{"compound": "NiCo2Li3O6", "space_group": "C2/m, No. 12", "system": "(001)-plane biaxial strain: +1.6%", "method": "PBEsol", "density of states within about 0.4 eV of the Fermi energy [states/eV per atom]": 0.440, "spin polarization ratio near the Fermi energy [%]": 37.93, "maximum atom-resolved spin moment [μ_B]": 0.836, "energy relative to the unstrained structure [meV per atom]": 3.150, "mean in-plane stress σ_∥ (positive = tensile) [GPa]": 4.197}
{"compound": "filled skutterudite Os4CaSb12", "space_group": "Im-3, No. 204", "method": "r2SCAN", "density of states within about 0.4 eV of the Fermi energy [states/eV per atom]": 0.512}
{"compound": "WO2", "space_group": "P2_1/c, No. 14", "system": "in the unit cell of HfO2", "method": "r2SCAN", "density of states within about 0.4 eV of the Fermi energy [states/eV per atom]": 0.734}
{"compound": "NbV2TiO8", "space_group": "C2/m, No. 12", "system": "(010)-plane biaxial strain: -1%", "method": "PBE", "density of states within about 0.4 eV of the Fermi energy [states/eV per atom]": 0.492, "spin polarization ratio near the Fermi energy [%]": 93.16, "maximum atom-resolved spin moment [μ_B]": 1.085, "energy relative to the unstrained structure [meV per atom]": 2.555, "mean in-plane stress σ_∥ (positive = tensile) [GPa]": -3.629}